Calculated properties

At the N12 level, lithium at the gallium position (site 1 of 3) in tetragonal Ga₄AuPd₃Sr₂ (space group P-4m2, #115) (1 out of 16) (remark: doubtful: it includes the strain energy of another functional's geometry) shows a substitution energy E_sub of 0.59 eV.